Simulation summary

Crystal	System	Method	Remark	Mean static permittivity (at fixed strain)	Static permittivity normal to the film (at fixed strain)	Mean optical permittivity	Static permittivity along the long axis a (at fixed strain)	Static permittivity along b (at fixed strain)	Static permittivity along the polar axis c (at fixed strain)
HfO2:Nd (Pca2₁, 6.25% cation-site substitution, 1.56% of O sites vacant for charge balance)	(111) film, -2% biaxial strain, one Hf30Nd2O63 SQS	r²SCAN+rVV10	not checked against measurements	21.0	22.9	4.70	18.7	21.8	22.7